Calculated properties

When PtLaGe (I4_1md, tetragonal) is calculated with DFT (PBEsol), the resistivity of a square wire of width 8 nm at 300 K is 148.5 μΩ·cm.
We ran DFT (PBEsol) on epsilon-TiO and found that its resistivity of a square wire of width 8 nm at 300 K is 56.3 μΩ·cm.